First-principles data

1. NiCu2Zn3 (P4/mmm), (110) surface, 7.5 Å film: DFT-r2SCAN surface energy 1.56 J/m²
2. Mg4VO5 (I4/m), (001) surface, 6.4 Å film: DFT-HSE06 (remark: not the ground state) surface energy 1.02 J/m²
3. Sc2TiRh5B2 (P4/mbm), Ta substituting for Sc, 1 in 8: SOGGA density of states within about 0.4 eV of the Fermi level 0.399 states/eV per atom
4. TiPt₆Sn (#123), In_Sn, 1 in 4: DFT-PBEsol substitution energy -0.30 eV